DFT results

At the PBEsol level, Al on Hf's site in a stack of monoclinic HfO2(010) between W(110) electrodes with 5.6 more O per nm² (3.0 Å from the electrode's outer plane at interface 1, in the monoclinic HfO2, at a site bonded to 6 O, 9.4×10¹³ per cm²) (remark: one site in one model) shows an electron transfer to the electrode from the defect (QTAIM/Bader), number of electrons of -0.38 and a charge state of the Al atom by Bader charge partitioning of 2.54 e.